Computed values

PET-MAD-S 1.6 (machine-learned potential) run on MgScPtAu (space group F-43m, cubic) finished: average volume per atom = 17.6 Å³ per atom
r2SCAN+D3(BJ)-ATM run on Y3As2Bi (space group P-3m1, trigonal), -0.8% biaxial strain in the (0001) plane finished: average volume per atom = 26.2 Å³ per atom
SevenNet-0 (machine-learned potential) run on ScAlSe2O6F2 (space group Pm) finished: average volume per atom = 13.4 Å³ per atom
GFN1-xTB (tight binding) run on Ga6P2As3Sb (space group P-4m2, tetragonal) finished: average volume per atom = 24.2 Å³ per atom
MACE-MPA-0 (machine-learned potential) run on Cr3Pd2 (space group Fmmm, orthorhombic) (remark: doubtful: it relaxed to a cell whose proportions differ from the given one's by over 8%) finished: average volume per atom = 13.7 Å³ per atom
MACE-MPA-0 (machine-learned potential) run on BaSrZn2O2S2 (space group P3m1, trigonal) finished: average volume per atom = 20.9 Å³ per atom
PBEsol run on Au2AgZn (space group P4/mmm), at 6 GPa finished: average volume per atom = 15.5 Å³ per atom
r2SCAN run on Al7P6As (space group R3m, rhombohedral) finished: average volume per atom = 20.9 Å³ per atom
r2SCAN run on NaRb2TlF6 (space group R-3), -0.75% biaxial strain in the (0001) plane finished: average volume per atom = 16.9 Å³ per atom
r2SCAN run on InAl3SbAs3 (space group Pm, monoclinic) finished: average volume per atom = 25.8 Å³ per atom
PBEsol run on InB3P2Sb2 (space group P-4m2, tetragonal) finished: average volume per atom = 17.7 Å³ per atom
PBEsol run on BaZnOTe (space group P63mc) finished: average volume per atom = 25.1 Å³ per atom